[DD-PBE0 on HSE06 geometries] corundum (Al2O3), Fe dopant on an Al site (Fe_Al), charge 0, spin 5/2, about C3 symmetry, nucleus: Al with 6 O at 1.84 to 1.97 Å, 3.22 Å from the atom with the most spin, mean of 3 alike (remark: the isotropic part lacks core polarization): isotropic ²⁷Al HFCC = 0.76 MHz, ²⁷Al anisotropic hyperfine constant b (A∥ = a + 2b) = 0.63 MHz
[r2SCAN on HSE06 geometries] w-AlN, C dopant on a N site (C_N), charge +1, spin 1, about C1 symmetry, nucleus: Al with 3 N at 1.85 Å and 1 C at 2.15 Å, 2.15 Å from the atom with the most spin (remark: the isotropic part lacks core polarization): isotropic ²⁷Al HFCC = -8.59 MHz, ²⁷Al anisotropic hyperfine constant b (A∥ = a + 2b) = 7.04 MHz